First-principles data

| Crystal | Space group | Case | Theory | Remark | Result |
|---|---|---|---|---|---|
| SiO₂/Si₃N₄ interface model 2 | - | Si atom (bonded to 4 N at 1.62 to 2.03 Å; 0.0 Å from the defect's centre; 6.4 Å into the amorphous Si3N4 from the interface) at a Si dangling bond (backed by three N) (charge +1; 6.4 Å into the amorphous Si3N4 from the interface) in a stack | HSE06 ΔSCF | atoms' shifts narrowly missed their lab check; one small model of the interface; the frozen core made Si's shifts 12% too large in test molecules | Si 2p core-level shift with respect to the mean binding energy in the interior of a-Si₃N₄ without the defect 1.02 eV |
| reaction of the F⁻ anion with Si(OH)F₂–OSiH₃ (model compound for SiO₂) that cleaves the Si–O linkage in water | - | 3 further explicit waters, etchant at 1 mol/L, associative path | ωB97M-V/C-PCM//B3LYP-D4 | this method missed its lab check; no saddle was found, so a constrained structure stands in for it | free energy of the Si–F bond-forming transition state TS1 relative to the isolated reactants at 25 °C 24.6 kJ/mol |
| first intermediate in the aqueous cleavage of the Si-Si bond of SiH2(OH)-SiH2SiH3 (a cluster model of silicon) by HF | - | 3 further explicit waters, etchant at 1 mol/L, associative path; at this point: adduct | ωB97M-V/SMD//B3LYP-D4 | - | Si-Si WBO (bond to leaving group) 0.92; central Si atomic charge (IAO) 0.97 e; IAO charge q(Si) of the leaving atom 0.12 e; Wiberg index of the Si–F bond just formed 0.35 |
| the reaction Ti(N(CH3)2)2(NH2)(Cp)* → Ti(N(CH3)2)(NH2)(Cp)* + N(CH3)2* on N/Ti-terminated TiN(100) | - | - | harmonic transition-state theory on rev-vdW-DF2 | this method missed its lab check on barriers; the barrier may be too low, as DFT didn't follow the whole path | log10 k_fwd (s⁻¹) at 200 °C 8.2; log10 k_fwd (s⁻¹) at 300 °C 9.0; log10 k_fwd (s⁻¹) at 400 °C 9.6; log10 of the reverse rate coefficient in s⁻¹ per surface site at 300 °C, for unit coverages of the reacting species 2.1 |
| gaseous MgCp(SMe) | - | - | PBE0-D3(BJ) | - | smallest Mg-C interatomic distance, central atom to ligand 2.303 angstrom; maximum centre–ligand Mg–C bond distance 2.307 angstrom; r(Mg-S) between the central atom and the ligand 2.292 angstrom; IAO atomic charge at the Mg center 1.60 e; Q_Bader of the central Mg 1.65 e |
| Mo(110)/ZrSi₂(001) contact (bcc Mo, C49 ZrSi₂) | - | listed from the bottom up, matched at 12:3 surface cells, strained by up to 1.9%, each crystal's close-packed rows turned from the last one's by 17° | r²SCAN | an idealized interface | net Bader charge per unit area of the lower Mo 0.6 e/nm²; upper-ZrSi₂ net Bader charge per unit area -0.6 e/nm² |
| gas-phase reaction CuBr → Cu + Br | - | - | a collision-limit estimate on ωB97M(2)//PBE0-D3(BJ) | not checked against measurements | upper bound on log10(k∞/s⁻¹) at 200 °C -21.1; upper bound on log10(k∞/s⁻¹) at 300 °C -14.9; upper bound on log10(k∞/s⁻¹) at 400 °C -10.5 |
| gaseous CuCp(NH3) | - | name: ammine(cyclopentadienyl)copper | ωB97M-V without VV10//ωB97X-D3(BJ) | not checked against measurements | mean electronic polarisability at zero frequency 13.4 Å3 |
| CH₃* on Ru(101̄5) | - | 1.35 nm² cell | RPBE//rev-vdW-DF2 | the surface itself rearranges; a forced packing, past saturation | average E_ads at 14.8 adsorbates/nm², negative for exothermic adsorption -0.60 eV |
| β-ZrF4(100) | - | reaction ZrI* + F* + SiI4(g) → ZrI2* + SiFI3(g) at a top Zr atom (originally bonded to 6 F), 1.54 nm² cell | RPBE//r2SCAN+rVV10 | not checked against measurements | energy of reaction for ligand uptake 0.54 eV |
| hexagonal AlN | P6₃mc | cleavage along the (011̄2) plane, wurtzite structure, a corrugated cut whose sides interlock by 0.61 Å, with N outermost on both sides | r²SCAN | this cut was chosen for its relaxed work, and a flat one may break fewer bonds | cohesive stress at a rigid separation of 0.15 Å 29.5 GPa; cohesive stress at a rigid separation of 0.3 Å 47.6 GPa; cohesive stress at a rigid separation of 0.45 Å 57.3 GPa; cohesive stress at a rigid separation of 0.6 Å 61.0 GPa; cohesive stress at a rigid separation of 0.66 Å 61.3 GPa; cohesive stress at a rigid separation of 0.8 Å 59.9 GPa |
| gas-phase dissociative electron attachment e⁻ + SnH3(iPr) → SnH2(iPr)⁻ + H | - | - | B2GP-PLYP-D3(BJ)//ωB97X-D3(BJ) | not checked against measurements | thermochemical threshold at 0 K 1.37 eV |
| vacancy-compensated Pb-doped ZrO₂ (monoclinic, P21/c) with 3.12% Pb on cation sites and 1.56% vacancies on O sites | - | stress-free, one quasi-random Zr31PbO63 cell | PBEsol | not checked against measurements | theoretical VBM–CBM gap (counting any defect levels) 2.9 eV |
| clean Si(001)-(2×1) terraces separated by rebonded SB steps | - | reaction H2O(g) → OH* + H* (dissociative adsorption) at the two atoms of the upper terrace's last dimer (bare Si and bare Si), 4.73 nm² cell | r2SCAN+rVV10 | not checked against measurements; the steps were kept buckled, though a level form with spins is lower in some methods | E_ads before reaction (negative = bound) -0.95 eV; reaction energy with the separated reactants as the zero of energy, to the product -2.60 eV |
| NaCl-type AlN with Er substituting 8.33% of the cations | - | stress-free, one quasi-random Al44Er4N48 cell | r2SCAN+rVV10 | - | mean net Bader charge of Al 2.53 e; mean net Bader charge of Er 1.91 e; mean net Bader charge of N -2.48 e |
| gas-phase dissociative electron attachment e⁻ + MoCl5(NHtBu) → MoCl5 + NHtBu⁻ | - | - | ωB97M-V//ωB97X-D3(BJ) | not checked against measurements; far from the other functionals; the neutral has a lower form | thermochemical threshold at 0 K 0.45 eV |
| AlN (wurtzite), Sc content 41.7% of cation sites | - | (0001) film at 0% biaxial strain, one quasi-random Al28Sc20N48 cell | r²SCAN | not checked against measurements | lattice constant a 3.307 angstrom; lattice constant c 5.008 angstrom |
| amorphous ternary oxide containing indium and gallium in a mole ratio of 1 to 2 | - | Ga atom (bonded to 5 O; 3.18 Å from the defect) at an O vacancy holding two H (charge 0; as two H on metals; the missing O was bonded to 1 In and 2 Ga; nearest metals Ga at 1.9 Å, In at 2.4 Å, In at 3.1 Å, Ga at 3.3 Å and Ga at 3.4 Å) | HSE06 on r2SCAN geometries | such values missed their lab check; a learned potential made the glass; includes a lasting rearrangement of the glass | ⁷¹Ga C_Q -19.6 MHz |
| a shorted capacitor of tetragonal (P4mm) PbTiO3 (001) between Ir-ended IrAl(001) electrodes | - | 17 cation planes thick, ending in PbO, CsCl-type IrAl strained to fit the film, abrupt single-domain model, planes counted from the interface that the polarization points away from | r2SCAN+rVV10 | not checked against measurements; the electrode is strained by up to 8.3% | g(EF) for cation layer 13 3.5e-05 per eV per cation; g(EF) for cation layer 14 0.00084 per eV per cation; g(EF) for cation layer 15 0.0013 per eV per cation; g(EF) for cation layer 16 0.024 per eV per cation; g(EF) for cation layer 17 0.054 per eV per cation |
| amorphous Si3N4 with 4.3 NH2 and 4.3 NH per nm² | - | reaction [C2H3O2]* + Mo(cht)(CO)3 → [C2H3O2]Mo(cht)(CO)2* + CO (Mo(cht)(CO)3 = tricarbonyl(cycloheptatriene)molybdenum) at a full inhibitor layer of acetic acid (bound by AcOH + NH2* → C2H3O2* + NH3; 4.3 per nm²), less one molecule per cell,, 1.16 nm² cell | HSE06-D3(BJ)//r2SCAN+rVV10 | not checked against measurements; an unconfirmed saddle; its edge-sharing tetrahedra may be unusually reactive; one patch of a glass that a learned potential made; the slab has a lower form | transition-state energy referenced to the reactants at infinite separation 0.80 eV; activation barrier from the adsorbed state 1.69 eV |
| InGaZnO₄ (amorphous, quench rate = 270 K/ps) | - | O atom (bonded to 1 In, 1 Ga and 2 Zn; 2.86 Å from the defect) at interstitial H (charge -1; as a hydroxyl; nearest metals In at 2.6 Å, In at 2.7 Å, Ga at 2.8 Å, In at 2.8 Å and In at 3.0 Å) | r²SCAN | not checked against measurements; a learned potential made the glass; metals trap two of the electrons, and in HSE06 such forms are almost never as stable as charge +1; includes a lasting rearrangement of the glass; without the cell's charged background, about 0.2 eV higher per unit of positive charge; with the core hole its sign may differ | O 1s binding energy shift in the initial-state approximation, relative to the O mean in the pristine film 0.04 eV; O 1s binding energy shift without final-state effects, relative to the same atom in the absence of the defect -0.32 eV |
| 4H-SiC | P63mc | Co on Si's site, 4H polytype, hexagonal (h) Si site, charge -2, 3 unpaired electrons, no free-carrier scattering, 1e20 defects/cm³ | r2SCAN + T-matrix and Boltzmann transport | this method missed its lab check on dopants that give free carriers; the defect's scattering is probably a little low; leaves out scattering by the defect's spin or reorientation | in-plane (⊥ c) lattice thermal conductivity at 300 K 221 W/m·K; lattice contribution to the thermal conductivity in the c direction at 300 K 195 W/m·K |
| Ni in place of one Rh atom 1.2 Å below the Rh(110) surface | - | - | BEEF-vdW on rescaled rev-vdW-DF2 geometries | the same calculation in rev-vdW-DF2 missed its lab check on pure metals | substitution energy E_sub (Ni from FM bulk Ni, Rh to bulk Rh) 0.14 eV; segregation energy relative to the equivalent site 5.2 Å below the surface (negative if this site is favored) 0.00 eV |
| amorphous In-Zn oxide (In:Zn = 1:1) | - | O atom (bonded to 2 In and 1 Zn; 2.39 Å from the defect) at interstitial H (charge -1; as a hydroxyl; nearest metals Zn at 2.4 Å, Zn at 2.6 Å, Zn at 2.7 Å, Zn at 2.7 Å and Zn at 2.9 Å) | r²SCAN | not checked against measurements; a learned potential made the glass; it may ionize in a larger cell; metals trap two of the electrons, and in HSE06 such forms are almost never as stable as charge +1; includes a lasting rearrangement of the glass; without the cell's charged background, about 0.2 eV higher per unit of positive charge; with the core hole its sign may differ | O 1s binding energy shift in the initial-state approximation, relative to the O mean in the pristine film -0.34 eV; O 1s binding energy shift without final-state effects, relative to the same atom in the absence of the defect 0.36 eV |